DFT results

isolated neutral V–Cs atom pair, lowest electronic state found, head-on collision, vs. center-of-mass energy; scalar-relativistic ωB97M-V (remark: not checked against measurements); distance of closest approach r0 at E = 1 eV 2.265 Å; distance of closest approach r0 at E = 3 eV 2.017 Å; distance of closest approach r0 at E = 10 eV 1.730 Å; distance of closest approach r0 at E = 30 eV 1.450 Å; distance of closest approach r0 at E = 100 eV 1.141 Å; distance of closest approach r0 at E = 300 eV 0.874 Å
hydroxylated wurtzite ZnO(0001), with 5.6 bridging OH per nm², C atom (in C2H6GaO; bonded to 2 H, C and Ga) of the adsorbed product of the step O-GaEt2* + H2O → O-GaEt(OH)* + C2H6 (earlier: GaEt3 binds at O-H and loses Et as C2H6), coverage 0.92 per nm²; HSE06 ΔSCF on r2SCAN+rVV10 geometries (remark: its lab check passed, but had no case like this; the slab has an unscreened polarization field; the slab's own field lowers the top's lines by roughly 0.2 eV against the substrate's; the product may have lower forms); C 1s core-electron binding energy (CEBE) from the adsorbate-free substrate's vacuum level on a scale anchored to one measured line 287.60 eV